Computed values

[RPBE ΔSCF on r²SCAN+rVV10 geometries] bare Au(111), surface Au atom (bonded to 9 Au, and to Si of the adsorbate; 0.1 Å above the adsorbate-free surface's top heavy atom) beside the adsorbed product of the step SiH2Cl2 → SiH2Cl* + Cl*, coverage 0.86 per nm² (remark: its lab check passed, but had no case like this; the real surface's full reconstruction is left out; the product may have lower forms): Au 4f7/2 core-level binding energy (CLBE, Fermi-level reference, aligned to one measured peak) = 84.27 eV, Au 4f7/2 BE shift from the substrate signal = 0.32 eV